Computed values

monoclinic HfO2 (space group P21/c), H_i–Nb_Hf complex, charge +1, spin 1/2, about C1 symmetry, nucleus: Nb with 7 O at 2.05 to 2.20 Å and 1 H at 2.33 Å, part of the defect and with the most spin
functional: r2SCAN on HSE06 geometries
remark: not checked against measurements
eQV_zz/h of the ⁹³Nb nucleus: -76.3 MHz